the gas-phase reaction Ir(EtCp)(CO)2 + H2 → IrH(CO)2 + EtCpH was studied in r²SCAN-D4//PBE0-D3(BJ) (remark: not checked against measurements; the saddle lies below the separated products; oxidative addition wasn't searched), where its apparent enthalpy barrier of the single step at 298 K, relative to infinitely separated reactants equals 137.8 kJ/mol.